Computed values

crystal & space group & functional & remark & ΔH$_{mix}$ relative to Mg$_5$HgO$_6$ (C2/m) and Zn$_5$HgO$_6$ (C2/m) [meV atom⁻¹] \\
\hline
MgZn$_4$HgO$_6$ & C2, No. 5 & BEEF-vdW & doubtful: the cell and its end members may not have kept one structure & 0.184 \\
Mg4ZnHgO6 & C2/m & sX-LDA & doubtful: it includes the strain energy of another functional's geometry & -0.148 \\